compound	symmetry	case	functional	result
Bi(TeO$_3$)I	#14	-	HSE06+D3	calculated E$_g$ (direct) 3.46 eV; calculated E$_g$^SOC 2.91 eV; density 7.06 g/cm3; formation energy ΔE$_{cp}$ relative to the most competing phases 10 meV/atom
FeCo2B	Pnma	(122) surface	r2SCAN	surface energy 2.75 J m⁻²
La$_5$Zn$_2$O$_2$	#46	-	r²SCAN+rVV10	bulk modulus B 59 GPa
double perovskite Ba$_2$GdTaO$_6$	#87	-	HSE06	calculated bandgap energy 5.02 eV
MgZnSi2P4	I-4	(100) surface	r²SCAN+rVV10	surface energy 1.21 J m⁻²
Ca$_2$Pt$_3$Si	#166	-	r2SCAN	enthalpy of formation -1.06 eV/atom
Cr$_{36}$Al$_{17}$C$_{18}$	#187	spin polarisation off	r2SCAN	atomic volume 11.0 Å^3/atom
wurtzite-stannite Ag$_2$HgGeS$_4$	-	-	the study of doping limits (r²SCAN, against HSE06's band edges)	depth of the n-type pinning level below the bottom of the conduction band 0.18 eV; p-type Fermi-level pinning energy above the valence-band maximum 0.29 eV